Q: What does DFT-PBEsol give for monoclinic LaTlInBiSe4 in P2/m, no. 10?
A: The volume is 29.6 Å³/atom.

Task: estimate the MACE-MPA-0 (machine-learned potential) result for hexagonal Sr3PtAl3Sn2 in P-62m, no. 189.
Answer: volume 25.7 Å³/atom